Calculated properties

Calculations on Sc2BiSe (space group P63/mmc) (temperature: 300) with PET-OMAD, anharmonic (SCPH), on a structure that the potential relaxed and DFT didn't yield a lowest static mode wavenumber in the superlattice at 300 K from SCPH using a machine-learned force field of 36 1/cm, a SCPH static frequency of the lowest cell-doubling phonon at 300 K with an MLIP of 36 1/cm, an anharmonicity measure σ including zero-point motion at 300 K from SCPH with a machine-learned potential of 0.23, a vibrational free energy at 300 K from SCPH with a machine-learned potential of -29.6 meV atom⁻¹, a minimum T with no imaginary phonon modes (SCPH + MLIP) of 0.0 K and a lattice anharmonicity σ at 300 K (SCPH with a machine-learned force field, zero-point effects omitted) of 0.22. Calculations on Ag2Ga2Se3Te (space group C2, #5) (temperature: 300) with PET-MAD, anharmonic (SCPH), on a structure that the potential relaxed and DFT didn't yield a lowest static mode wavenumber in the superlattice at 300 K from SCPH using a machine-learned force field of 20 1/cm, a SCPH static frequency of the lowest cell-doubling phonon at 300 K with an MLIP of 24 1/cm, a static frequency of the lowest Γ-point optical phonon, if polar, at 300 K from SCPH with a machine-learned potential of 23 1/cm, an anharmonicity measure σ including zero-point motion at 300 K from SCPH with a machine-learned potential of 0.29, a vibrational free energy at 300 K from SCPH with a machine-learned potential of -50.4 meV atom⁻¹ and a minimum T with no imaginary phonon modes (SCPH + MLIP) of 0.0 K. Calculations on chalcopyrite AgAlSe2 (space group I-42d) (temperature: 300) with PET-OMAD, anharmonic (SCPH), on a structure that the potential relaxed and DFT didn't yield a lowest static mode wavenumber in the superlattice at 300 K from SCPH using a machine-learned force field of 22 1/cm, a SCPH static frequency of the lowest cell-doubling phonon at 300 K with an MLIP of 27 1/cm, a static frequency of the lowest Γ-point optical phonon, if polar, at 300 K from SCPH with a machine-learned potential of 24 1/cm, an anharmonicity measure σ including zero-point motion at 300 K from SCPH with a machine-learned potential of 0.29, a vibrational free energy at 300 K from SCPH with a machine-learned potential of -34.9 meV atom⁻¹ and a minimum T with no imaginary phonon modes (SCPH + MLIP) of 0.0 K. Calculations on Ag2MoO4 (space group Fd-3m) (temperature: 300) with PET-MAD, anharmonic (SCPH), on a structure that the potential relaxed and DFT didn't yield a lowest static mode wavenumber in the superlattice at 300 K from SCPH using a machine-learned force field of 24 1/cm, a SCPH static frequency of the lowest cell-doubling phonon at 300 K with an MLIP of 24 1/cm, an anharmonicity measure σ including zero-point motion at 300 K from SCPH with a machine-learned potential of 0.28, a vibrational free energy at 300 K from SCPH with a machine-learned potential of -1.6 meV atom⁻¹, a minimum T with no imaginary phonon modes (SCPH + MLIP) of 0.0 K and a lattice anharmonicity σ at 300 K (SCPH with a machine-learned force field, zero-point effects omitted) of 0.29. With PET-OMAD, anharmonic (SCPH), on a structure that the potential relaxed and DFT didn't, we obtain for Ge2NiY3Zn3 (space group P-62m, #189) (temperature: 300) a lowest static mode wavenumber in the superlattice at 300 K from SCPH using a machine-learned force field of 65 1/cm, a SCPH static frequency of the lowest cell-doubling phonon at 300 K with an MLIP of 68 1/cm, an anharmonicity measure σ including zero-point motion at 300 K from SCPH with a machine-learned potential of 0.19, a vibrational free energy at 300 K from SCPH with a machine-learned potential of -27.6 meV atom⁻¹, a minimum T with no imaginary phonon modes (SCPH + MLIP) of 0.0 K and a lattice anharmonicity σ at 300 K (SCPH with a machine-learned force field, zero-point effects omitted) of 0.19. Calculations on AlHf3N (space group Cmcm, #63) (temperature: 300) with PET-OMAD, anharmonic (SCPH), on a structure that the potential relaxed and DFT didn't yield a lowest static mode wavenumber in the superlattice at 300 K from SCPH using a machine-learned force field of 46 1/cm, a SCPH static frequency of the lowest cell-doubling phonon at 300 K with an MLIP of 48 1/cm, an anharmonicity measure σ including zero-point motion at 300 K from SCPH with a machine-learned potential of 0.16, a vibrational free energy at 300 K from SCPH with a machine-learned potential of -3.9 meV atom⁻¹, a minimum T with no imaginary phonon modes (SCPH + MLIP) of 0.0 K and a lattice anharmonicity σ at 300 K (SCPH with a machine-learned force field, zero-point effects omitted) of 0.15.